Computed values

rev-vdW-DF2 run on bilayer of α-In2Se3-type Ga2S3 (fourfold side up) on α-In2Se3-type Ga2S3 (fourfold side down) in AbBcA CaBbC stacking, site order: bottom to top, uppercase = anion (remark: not checked against measurements) finished: rigid-layer shear mode frequency = 14.6 cm^-1, layer-breathing mode (LBM) frequency for rigid layers = 29.2 cm^-1
optB86b-vdW run on bilayer of α-In2Se3 (fourfold side up) on α-In2Se3 (fourfold side down) in AbBcA CaBbC stacking, site order: bottom to top, uppercase = anion (remark: not checked against measurements) finished: rigid-layer shear mode frequency = 11.4 cm^-1, layer-breathing mode (LBM) frequency for rigid layers = 22.5 cm^-1
optB86b-vdW run on antiparallel bilayer of MoS2 in AbA BaB stacking, site order: bottom to top, uppercase = anion (remark: not checked against measurements) finished: rigid-layer shear mode frequency = 21.8 cm^-1, layer-breathing mode (LBM) frequency for rigid layers = 38.0 cm^-1
optB86b-vdW run on a parallel bilayer of HfSe2 in AbC AbC stacking, sites lettered from the bottom, anions in capitals (remark: not checked against measurements) finished: rigid-layer shear mode frequency = 15.3 cm^-1, layer-breathing mode (LBM) frequency for rigid layers = 28.0 cm^-1